Simulation summary

In2SeS (Pmn21), (110) surface, 7.6 Å film | vdW-DF3-opt1 | E_vac − E_VBM: 5.81 eV
Hg3STe2 (Imm2), (100) surface, 6.7 Å film | vdW-DF-cx | E_vac − E_VBM: 5.19 eV
NaLuSe2 (R-3m), (11-20) surface, 10.0 Å film | HSE06 hybrid DFT | E_vac − E_VBM: 5.24 eV
ZnBi2O4 (No. 12), (010) facet, 3.4 Å film | r2SCAN meta-GGA | E_vac − E_VBM: 5.79 eV
BaTeO4 (No. 14), (001) facet, 6.8 Å film | r2SCAN meta-GGA | E_vac − E_VBM: 5.56 eV
Cu2InAlS2Se2 (No. 5), (100) facet, 5.5 Å film | r2SCAN meta-GGA | E_vac − E_VBM: 5.10 eV
In2PAs (No. 29), (100) facet, 3.6 Å film | r2SCAN+SOC | E_vac − E_VBM: 5.58 eV
MgCd4S5 (No. 119), (100) facet, 4.1 Å film | DFT (PBEsol) | E_vac − E_VBM: 6.04 eV